Simulation summary

1. AlCaSr2 (P4mm, No. 99): SevenNet-0 (machine-learned potential) (remark: doubtful: it relaxed to a cell whose proportions differ from the given one's by over 8%; without LO-TO splitting) highest Γ-point phonon frequency 175 cm⁻¹
2. Ga2CuLiSe4 (I-42m, No. 121): HSE06 (remark: without LO-TO splitting) highest Γ-point phonon frequency 373 cm⁻¹
3. InAl3As2Sb2 (R3m), +1.5% biaxial strain in the (0001) plane: HSE06 (remark: without LO-TO splitting) highest Γ-point phonon frequency 363 cm⁻¹
4. Ta2W2Nb (I4mm): MACE-MPA-0 (machine-learned potential) (remark: without LO-TO splitting) highest Γ-point phonon frequency 223 cm⁻¹